DFT results

Sr2RuFeSe6 (space group C2/m) by PBEsol (remark: not the ground state) => ρ 6.075 g/cm3, mean nearest-neighbour distance 2.599 Å, a-axis lattice constant 12.20 Å, unit-cell edge length b 5.917 Å, c lattice constant 7.780 Å, angle between the a and c axes of the conventional cell 128.3 degrees
BiSbTe3, 2D slab by r²SCAN+rVV10 => electron affinity 4.2 eV
ZrNiGe4 (space group P4/mmm), +2% biaxial strain parallel to (001) by r2SCAN => a-axis lattice constant 3.893 Å, c lattice constant 7.146 Å, ρ 6.753 g/cm3, mean nearest-neighbour distance 2.521 Å, shortest Ge–neighbor distance in the first coordination shell 2.457 Å, maximum first-shell Ge–neighbour separation r_max 2.998 Å
NaBa2Sr2B3N6 (space group Fmmm), on the lattice of NaSr2Pb2B3N6 by PBEsol => directionally averaged hole effective mass (harmonic mean) 0.715 m_e
BaCaAu2As2 (space group P-3m1) by r2SCAN => formation energy from the elements -1.1 eV atom⁻¹
chalcopyrite CuGaSe2 (space group I-42d), +2.4% shear strain between [110] and [001] by HSE06 => calculated minimum vertical band gap 1.357 eV, E(ε) − E(0) 1.675 meV per atom, τ 1.016 GPa [lab value: unstrained CuGaSe2 (chalcopyrite, I-42d): band gap 1.68 eV]
WMo2VSe8 (space group P3m1) by HSE06+D3(BJ) => max. atomic spin moment ms 1.160 μB
HfPdFeGa (space group F-43m) by PBEsol+SOC (remark: not the ground state) => DOS near EF (about ±0.2 eV) 0.484 states/eV per atom, max. atomic spin moment ms 1.024 μB, highest atom-resolved orbital moment mL in absolute value 0.025 μB